beta-Si3N4 in P63/m, C on Si's site, charge 0, atom: N with 3 Si at 1.72 to 1.73 Å, 3.2 Å from the defect by r2SCAN → net Bader charge on N in the ground state -2.31 e, shift in the QTAIM atomic charge of N from its value in the defect-free crystal 0.00 e